Computed values

| Crystal | Symmetry | Method | Result |
|---|---|---|---|
| BaAg2CrSe4 | I222, orthorhombic | r²SCAN+rVV10 | volume 26 Å3/atom |
| NpCu5Al7 | Imm2 | r2SCAN | ħω_p 3.37 eV; root mean square (RMS) electron velocity on the Fermi surface 5.13 ×10⁵ m/s; bulk resistivity × electron mean free path 24.2 ×10⁻¹⁶ Ω m²; min. plasma freq. 3.06 eV; maximum plasma energy ħω_p 3.77 eV; electrical resistivity times electron mean free path (ρ·λ) for transport along the best axis 20.1 ×10⁻¹⁶ Ω m² |